DFT results

## an As vacancy with added 2 H near the interface of Al2O3 on Ga-terminated GaAs(001), 1.7 Å into the GaAs from interface 1, the upper cation-terminated (001) face of GaAs against Al2O3
HSE results
remark: one site in one model; one charge is only metastable; this method missed its lab check
transition level above valence band of GaAs (-2/-3): 1.46 eV

## O vacancy close to the GaAs(110)/HfO2 interface, 4.2 Å deep in a-HfO2 from interface 1 (top (110) surface of GaAs), 4-fold Hf-coordinated site
HSE results
remark: one site in one model; one charge is only metastable; the glass itself may hold the carrier; the defect moves or rebonds away from this site; includes a wider rearrangement of the stack; a lower structure may be missing; this method missed its lab check
transition level above valence band of GaAs (+2/0): 1.39 eV
transition level below conduction band of GaAs (+2/0): -0.14 eV
transition level above valence band of amorphous HfO2 (+2/0): 4.82 eV
transition level below conduction band of amorphous HfO2 (+2/0): 0.73 eV

## V_P close to the coherent In0.5Ga0.5P/GaAs(001) heterointerface, In0.5Ga0.5P strained to GaAs, In0.5Ga0.5P side of interface 1, d = 0.7 Å, NN = 3 Ga + 1 In
HSE results
remark: one site in one model; not converged with the cell's size; this method missed its lab check
transition level above valence band of GaAs (0/-1): 0.70 eV
transition level below conduction band of GaAs (0/-1): 0.55 eV
transition level above valence band of In0.5Ga0.5P (0/-1): 1.06 eV
transition level below conduction band of In0.5Ga0.5P (0/-1): 0.70 eV

## Ga on As's site near the interface of pseudomorphic Al0.25Ga0.75As on GaAs(001), 0.9 Å into the GaAs from interface 1, at a site bonded to 4 Ga
TASK results
remark: one site in one model; one charge is only metastable; not converged with the cell's size; the same calculation in HSE06 missed its lab check
transition level above valence band of GaAs (+2/+1): -0.42 eV
transition level above valence band of GaAs (+1/0): -0.11 eV